crystal	symmetry	case	theory	remark	result	measured
monoclinic HfTiO₄	P2₁/m	-	PBE	-	cell volume per atom 11.8 Å3/atom	-
trigonal ZrTiS₄	P3̄m1	neutral Zr vacancy (V_Zr), 24-atom cell	PBE+D3(BJ)	doubtful: the moment doesn't fit the electron count, so bands are partly filled on this k-mesh	total spin magnetic moment of the cell 2.14 Bohr magnetons; max. atomic spin moment ms 0.197 Bohr magnetons	-
orthorhombic InGaAlP₃(010) surface	Imm2	6.0 Å film	optB88-vdW	-	E_vac − E_CBM 4.89 eV	-
triclinic Sn₂Ge₃Si₃	P1	neutral Si vacancy (V_Si) (site 1 of 3), 32-atom cell	PBE	-	mean outward relaxation of the nearest neighbours around the defect -0.399 Å; displacement d_max of the most displaced host atom 0.595 Å	-
rhombohedral ScSbSTe₂	R3m	-	PBE+D3(BJ)	-	N(EF) 0.007 states/eV per atom	-
rhombohedral Ga₅As₂Sb₃(112̄0) surface	R3m	4.3 Å film	PBE	-	E_vac − E_CBM 3.86 eV	-
2H-LiNbS₂(112̄0) surface	-	6.7 Å film	MACE-MPA-0 (machine-learned potential)	-	surface energy σ 1.19 J/m2	-
hexagonal WN	P6₃/mmc	-	r2SCAN	-	DOS near EF (about ±0.4 eV) 0.317 states/eV per atom	-
Nb3AlCN3	Pmm2	B substituting for C, 1 in 4	r2SCAN	-	DOS near EF (about ±0.4 eV) 0.305 states/eV per atom	-
monoclinic SnGeS₄	P2/m	free-standing 2D crystal, 1 layer	PBE0@PBE	-	calculated direct gap Eg,dir 2.606 eV	-
monoclinic GeSi₄	Cm	P-for-Si substitution (P_Si) (site 1 of 8), 1 in 24	PBEsol	-	calculated widest DOS gap near the Fermi level EF 0.376 eV; calculated energy gap between occupied and unoccupied states 0.000 eV	Si0.8Ge0.2 (alloy, amorphous): optical gap = 1.62 eV (film, hydrogenated (a-Si1-xGex:H), glow discharge)
monoclinic W₃S₄Se₂	Cm	neutral W vacancy (V_W) (next to 5 S and 1 Se), 27-atom cell	rev-vdW-DF2	-	mean outward relaxation of the nearest neighbours around the defect -0.002 Å; displacement d_max of the most displaced host atom 0.178 Å	-
trigonal Sn₃PtSe₈	P3̄m1	neutral antisite Pt on the Sn sublattice (Pt_Sn) (site 2 of 2), 36-atom cell	B3LYP	doubtful	total spin magnetic moment of the cell 0.000 Bohr magnetons	-
monoclinic In₂GaAsP₂(010) surface	Cc	18.5 Å film	r2SCAN	-	E_vac − E_CBM 4.03 eV	-
cubic Mg₃CuO₄	Pm3̄m	Fe-for-Mg substitution (Fe_Mg), 1 in 12	HSE06	doubtful: a missing or small moment may come from starting with too little spin, or none	total spin magnetic moment of the cell 2.003 Bohr magnetons	-
fcc Ag	-	neutral single vacancy (V_Ag), 27-atom cell, from the pure elements	EAM (force field)	-	ΔEf 0.97 eV	Ag (Fm-3m): vacancy formation energy = 1.1 eV (monovacancy)